First-principles data

rev-vdW-DF2 run on NbB₃ (space group C2/c, #15) finished: density of states N(E) averaged over approximately E_F ± 0.4 eV = 0.254 states/eV per atom
DD-RSH-CAM+SOC run on Ga₅AlN₅As (space group P3, #143), indium substituting for gallium (site 3 of 3), 20% In finished: calculated largest E_g near the Fermi energy = 2.308 eV, calculated gap between the highest occupied and lowest unoccupied levels = 2.308 eV
v2-sregTM run on TaNbFe₂B₂ (space group Amm2, #38), neutral missing niobium atom, 30-atom cell finished: density of states N(E) averaged over approximately E_F ± 0.4 eV = 0.446 states/eV per atom, spin polarization near E_F = -12.99 %, total magnetic moment per cell = 21.09 Bohr magnetons, largest atomic spin magnetic moment = 2.538 Bohr magnetons
r2SCAN meta-GGA run on WSn₃S₄Se₄ (space group R3m, #160), phosphorus substituting for sulfur (next to 3 Sn), 1 in 8 finished: lattice parameter a = 7.585 Å, unit-cell edge length c = 18.26 Å, average bond length at the dopant site (3 nearest neighbors) = 2.596 Å, ΔV_atom/V_atom = 0.264 %
r2SCAN meta-GGA run on Cs₂NaFeH₆ (space group P3̄m1, #164) finished: magnetic moment per atom = 0.10 μB per atom
PET-OMAD-S (machine-learned potential) run on Nb2Sn (space group I4/mmm), neutral Nb vacancy, 27-atom cell, Nb-rich finished: E_form = 1.78 eV
PBEsol+DMFT run on double perovskite Sm₂MnNiO₆ finished: largest long-lived d-shell local moment in the paramagnetic state = 2.947 Bohr magnetons, largest instantaneous d-shell magnetic moment = 3.134 Bohr magnetons
SOGGA11 run on MgNiO₂ (space group Pmmm, #47), copper substituting for nickel, 1 in 8 (remark: doubtful: it includes the strain energy of another functional's geometry) finished: substitution energy = 0.59 eV
DFT (PBEsol) run on La₂Ir₃AgSb₄ (space group C222, #21), tin substituting for antimony (site 3 of 3), 1 in 12 finished: density of states N(E) averaged over approximately E_F ± 0.4 eV = 0.496 states/eV per atom
DFT (PBEsol) run on Mg₄Pd₂GaAl (space group P6̄m2, #187) finished: lowest zone-centre optic mode frequency (negative when imaginary) = 82.06 1/cm
r2SCAN meta-GGA run on Ga₅AlN₃As₃ (space group P3m1, #156), zinc substituting for gallium (site 5 of 5), 1 in 15 finished: density of states N(E) averaged over approximately E_F ± 0.4 eV = 0.093 states/eV per atom
DFT-LDA run on YNiZnSi₂ (space group I4̄m2, #119), (1 0 0) slab, 5.9 Å film finished: calculated electronic band gap = 0.00 eV